Computed values

orthorhombic Pt$_{4}$MoV (Pmmm)
functional: r2SCAN
mean density of states in a window of roughly ±0.2 eV centred on E$_{F}$: 0.627 states/eV per atom

tetragonal SnCuSb$_{2}$ (I$\bar{4}$2d), under 1.5 GPa
functional: PBEsol
mean density of states in a window of roughly ±0.2 eV centred on E$_{F}$: 0.494 states/eV per atom

hexagonal Zn$_{3}$RuY$_{3}$Ge$_{2}$ (P$\bar{6}$2m)
functional: optB88-vdW
mean density of states in a window of roughly ±0.2 eV centred on E$_{F}$: 0.483 states/eV per atom

rhombohedral Al$_{4}$Ni$_{2}$PtHf (R3m), with the lattice vectors of TiPtNi$_{2}$Al$_{4}$
functional: r2SCAN
mean density of states in a window of roughly ±0.2 eV centred on E$_{F}$: 0.468 states/eV per atom

SrAgAl3Ga3 (P4mm)
functional: PBEsol
remark: doubtful
mean density of states in a window of roughly ±0.2 eV centred on E$_{F}$: 0.246 states/eV per atom

tetragonal CuCo$_{2}$CrN (P4/mmm)
functional: PBEsol+SOC
mean density of states in a window of roughly ±0.2 eV centred on E$_{F}$: 0.951 states/eV per atom
maximum spin magnetic moment on a single atom: 1.686 μ_B
largest single-atom μ$_{orb}$ (magnitude): 0.014 μ_B

cubic Al$_{2}$PtRh (Fm$\bar{3}$m)
functional: HSE06
mean density of states in a window of roughly ±0.2 eV centred on E$_{F}$: 0.495 states/eV per atom
Fermi-surface average of v$_{F}$: 6.630 10⁵ m/s

trigonal Nb$_{2}$Ta$_{6}$Sc (P$\bar{3}$m1), ε_[11$\bar{2}$0] = +2%, uniaxial
functional: TM
mean density of states in a window of roughly ±0.2 eV centred on E$_{F}$: 1.207 states/eV per atom

orthorhombic Ru$_{3}$Cr (Pmm2)
functional: r2SCAN
mean density of states in a window of roughly ±0.2 eV centred on E$_{F}$: 0.961 states/eV per atom
Fermi-surface average of v$_{F}$: 3.970 10⁵ m/s

tetragonal Au$_{5}$ZnP (P4/mmm)
functional: r2SCAN
remark: doubtful
mean density of states in a window of roughly ±0.2 eV centred on E$_{F}$: 0.355 states/eV per atom

MnN2Se2 (P-3m1), +3% biaxial strain in the (0001) plane
functional: LDA
mean density of states in a window of roughly ±0.2 eV centred on E$_{F}$: 0.204 states/eV per atom
spin polarization around the Fermi energy: -60.65 %
maximum spin magnetic moment on a single atom: 2.941 μ_B

monoclinic MoAs$_{2}$ (C2/m), -1% isotropic strain within the (010) plane
functional: HSE06
mean density of states in a window of roughly ±0.2 eV centred on E$_{F}$: 0.208 states/eV per atom

tetragonal PtCo$_{4}$Fe$_{5}$ (P4/mmm)
functional: PBEsol
remark: doubtful
mean density of states in a window of roughly ±0.2 eV centred on E$_{F}$: 0.767 states/eV per atom

Nb3WMo3 (Fmm2), -1.5% uniaxial strain along [010]
functional: PBEsol
mean density of states in a window of roughly ±0.2 eV centred on E$_{F}$: 0.591 states/eV per atom
strain energy E$_{s}$: 2.944 meV/atom
uniaxial stress (+ tensile, − compressive): -3.764 GPa

rhombohedral MoTi$_{4}$ (R$\bar{3}$m)
functional: r2SCAN
mean density of states in a window of roughly ±0.2 eV centred on E$_{F}$: 0.976 states/eV per atom
G$_{H}$: 46.17 GPa
polycrystalline Young's modulus (Hill): 124.4 GPa
elastic constant C$_{11}$: 198.0 GPa
elastic constant C$_{12}$: 96.82 GPa
elastic constant C$_{13}$: 100.1 GPa

AgInSeTe (R3m)
functional: HSE06
mean density of states in a window of roughly ±0.2 eV centred on E$_{F}$: 0.167 states/eV per atom

tetragonal Ni$_{5}$Ru$_{4}$ (I4/mmm), with the lattice vectors of Ru$_{4}$Ir$_{5}$
functional: LDA
mean density of states in a window of roughly ±0.2 eV centred on E$_{F}$: 1.806 states/eV per atom
maximum spin magnetic moment on a single atom: 0.001 μ_B

tetragonal Co$_{2}$NbMoSi$_{4}$ (P$\bar{4}$m2)
functional: PBEsol
mean density of states in a window of roughly ±0.2 eV centred on E$_{F}$: 0.863 states/eV per atom

Ni3Ag2In (C2), at 10 GPa
functional: PBEsol
mean density of states in a window of roughly ±0.2 eV centred on E$_{F}$: 0.711 states/eV per atom

IrCo3 (Imm2), -1.6% biaxial strain in the (001) plane
functional: PBEsol
mean density of states in a window of roughly ±0.2 eV centred on E$_{F}$: 1.165 states/eV per atom
Fermi-surface average of v$_{F}$: 2.656 10⁵ m/s
spin polarization around the Fermi energy: -3.46 %
maximum spin magnetic moment on a single atom: 1.584 μ_B
strain energy E$_{s}$: 10.25 meV/atom
direction-averaged in-plane stress σ$_{ip}$ (positive for tension): -8.763 GPa

orthorhombic GaPt$_{2}$Mg$_{2}$ (Immm)
functional: rSCAN
mean density of states in a window of roughly ±0.2 eV centred on E$_{F}$: 0.294 states/eV per atom

rhombohedral Sc$_{2}$SiSe (R$\bar{3}$m), ε_[11$\bar{2}$0] = +3%, uniaxial
functional: revTPSS
mean density of states in a window of roughly ±0.2 eV centred on E$_{F}$: 0.234 states/eV per atom
Fermi-surface average of v$_{F}$: 4.968 10⁵ m/s

Ta3Zr2Fe2 (C2/m), +2.4% biaxial strain in the (001) plane, other dimensions held
functional: HSE06
mean density of states in a window of roughly ±0.2 eV centred on E$_{F}$: 0.610 states/eV per atom
strain energy E$_{s}$: 23.27 meV/atom
direction-averaged in-plane stress σ$_{ip}$ (positive for tension): 8.305 GPa

In2AlP3 (I4/mmm)
functional: BLYP
mean density of states in a window of roughly ±0.2 eV centred on E$_{F}$: 0.471 states/eV per atom